DFT results

1. PdCoSi2 [P21/m]: PBE shortest distance from Si to its first shell of neighbours 2.270 Å, longest distance from Si to its first shell of neighbours 2.584 Å
2. CoGeNi3Si3 [Pm]: PBEsol shortest distance from Si to its first shell of neighbours 2.246 Å, longest distance from Si to its first shell of neighbours 2.657 Å
3. IrNi4Pt3Si8 [Pm]: PBEsol shortest distance from Si to its first shell of neighbours 2.256 Å, longest distance from Si to its first shell of neighbours 2.857 Å
4. high-temperature clinoenstatite (magnesium metasilicate) [C2/c]: PBE shortest distance from Si to its first shell of neighbours 1.607 Å, longest distance from Si to its first shell of neighbours 1.682 Å
5. Ni4GeSi3 [P21]: PBEsol shortest distance from Si to its first shell of neighbours 2.256 Å, longest distance from Si to its first shell of neighbours 2.723 Å
6. HfSi4Ti3 [Pm]: PBE shortest distance from Si to its first shell of neighbours 2.412 Å, longest distance from Si to its first shell of neighbours 2.856 Å
7. RuNiGeSi [Pm]: PBE shortest distance from Si to its first shell of neighbours 2.335 Å, longest distance from Si to its first shell of neighbours 2.729 Å
8. InO7ScSi2 [C2]: PBEsol shortest distance from Si to its first shell of neighbours 1.621 Å, longest distance from Si to its first shell of neighbours 1.647 Å
9. Ge11Si [Cm]: PBEsol shortest distance from Si to its first shell of neighbours 2.414 Å, longest distance from Si to its first shell of neighbours 2.427 Å
10. CoNi2RuSi8 [P2/m]: PBE shortest distance from Si to its first shell of neighbours 2.299 Å, longest distance from Si to its first shell of neighbours 2.960 Å
11. CoHfNi2Si4 [Pm]: PBEsol shortest distance from Si to its first shell of neighbours 2.193 Å, longest distance from Si to its first shell of neighbours 2.856 Å
12. Ge4Si3Sn [Cm]: PBE shortest distance from Si to its first shell of neighbours 2.401 Å, longest distance from Si to its first shell of neighbours 2.503 Å
13. GeNi2Pd2Si3 [Pm]: PBE shortest distance from Si to its first shell of neighbours 2.346 Å, longest distance from Si to its first shell of neighbours 2.779 Å
14. HfO7SiY2 [Cm]: LDA shortest distance from Si to its first shell of neighbours 1.630 Å, longest distance from Si to its first shell of neighbours 1.668 Å
15. GeN8Si2Sn3 [Pm]: r2SCAN shortest distance from Si to its first shell of neighbours 1.714 Å, longest distance from Si to its first shell of neighbours 1.831 Å
16. GeSi [Cm]: PBE shortest distance from Si to its first shell of neighbours 2.376 Å, longest distance from Si to its first shell of neighbours 2.443 Å
17. CoFeGeSi [P21]: PBE shortest distance from Si to its first shell of neighbours 2.315 Å, longest distance from Si to its first shell of neighbours 2.881 Å
18. Pt4SiGe3 [Pm]: PBEsol shortest distance from Si to its first shell of neighbours 2.401 Å, longest distance from Si to its first shell of neighbours 2.619 Å
19. CoGeIrSi [P21]: r2SCAN shortest distance from Si to its first shell of neighbours 2.289 Å, longest distance from Si to its first shell of neighbours 3.078 Å
20. GeNbSi3Ti [C2]: PBEsol shortest distance from Si to its first shell of neighbours 2.539 Å, longest distance from Si to its first shell of neighbours 3.278 Å
21. Ge6Si5Sn [C2]: PBEsol shortest distance from Si to its first shell of neighbours 2.393 Å, longest distance from Si to its first shell of neighbours 2.436 Å
22. NiPdPt2Si4 [Pm]: PBE shortest distance from Si to its first shell of neighbours 2.365 Å, longest distance from Si to its first shell of neighbours 2.881 Å
23. NiPdSi4Ti2 [Pm]: PBEsol shortest distance from Si to its first shell of neighbours 2.271 Å, longest distance from Si to its first shell of neighbours 3.039 Å
24. PdSi4TiZr2 [Pm]: r2SCAN shortest distance from Si to its first shell of neighbours 2.495 Å, longest distance from Si to its first shell of neighbours 3.380 Å
25. β-tetrabromosilane: r2SCAN+D3(BJ) shortest distance from Si to its first shell of neighbours 2.192 Å, longest distance from Si to its first shell of neighbours 2.196 Å
26. W3Ge2Si4 [C2/m]: PBEsol shortest distance from Si to its first shell of neighbours 2.582 Å, longest distance from Si to its first shell of neighbours 2.686 Å
27. C3GeSi4 [Cm]: PBEsol shortest distance from Si to its first shell of neighbours 1.865 Å, longest distance from Si to its first shell of neighbours 2.015 Å
28. Ge3Si7 [Cm]: LDA shortest distance from Si to its first shell of neighbours 2.336 Å, longest distance from Si to its first shell of neighbours 2.382 Å
29. CGe3Si3 [Cm]: PBEsol shortest distance from Si to its first shell of neighbours 1.919 Å, longest distance from Si to its first shell of neighbours 2.428 Å
30. C3HfSi3Ta5 [Cm]: PBEsol shortest distance from Si to its first shell of neighbours 2.401 Å, longest distance from Si to its first shell of neighbours 3.133 Å
31. Pt3PdGeSi3 [Pm]: r2SCAN shortest distance from Si to its first shell of neighbours 2.409 Å, longest distance from Si to its first shell of neighbours 2.913 Å
32. GeO8Si3 [C2/m]: PBEsol shortest distance from Si to its first shell of neighbours 1.764 Å, longest distance from Si to its first shell of neighbours 1.846 Å